DFT results

When a pair of neutral Sr and Xe atoms in vacuum (lowest-energy electronic solution found, classical scattering integral over the repulsive part of the pair potential, Sr impact on Xe at rest, energy as E_lab) is calculated with scalar-relativistic r2SCAN (remark: not checked against measurements), the nuclear stopping cross section (at 167 eV) is 497 eV Å², the nuclear stopping cross section (at 500 eV) is 874 eV Å², the nuclear stopping cross section (at 1667 eV) is 1530 eV Å² and the nuclear stopping cross section (at 5002 eV) is 2420 eV Å².